| compound | space group | system | method | result |
|---|---|---|---|---|
| PbHgTe$_{2}$ | C2/m | R-3m order | PBEsol | length of lattice vector a 7.664 Å; unit-cell edge length b 13.17 Å; lattice constant c 7.604 Å; mass density 9.160 g/cm3; ⟨d$_{NN}$⟩ 3.066 Å |
| AgCNSe | Pnnm | +2.4% biaxial strain in the (010) plane | r2SCAN | length of lattice vector a 7.444 Å; unit-cell edge length b 11.17 Å; lattice constant c 4.437 Å; mass density 3.831 g/cm3; ⟨d$_{NN}$⟩ 1.587 Å; distance from nitrogen to the closest atom in its first coordination shell 1.169 Å |